Calculated properties

formula & experiment & method & remark & result \\
\hline
crystalline Zr$_3$TaC$_4$/amorphous ZrO$_2$, interfacial oxygen 7 nm⁻² & - & r2SCAN with HSE06 band edges & a learned potential made the glass; doubtful & hole barrier 4.102 eV \\
Sb$_3$Be/amorphous SiO$_2$ & - & r2SCAN with HSE06 band edges & a learned potential made the glass; doubtful & hole barrier 5.248 eV \\
Ni (111)/polar orthorhombic hafnia-structured HfO$_2$ (210) & Ni on HfO2: Schottky barrier for electrons = 3.4 eV (ALD film on (100) Si, internal photoemission) & r2SCAN+rVV10 with HSE06 band edges & - & electron barrier 2.65 eV \\
amorphous Ta0.7Ti0.3O2.35 on 4H-SiC & - & dielectric-dependent PBE0 & a learned potential made the glass & computed insulator gap 5.198 eV \\